DFT results

Formula, Symmetry, Functional, Remark, Energy relative to the composition-weighted average of HgLi3 and AgLi3 in their Fm-3m forms [meV atom⁻¹]
Ag3HgLi12, Pm-3m, PW91, doubtful, 5.705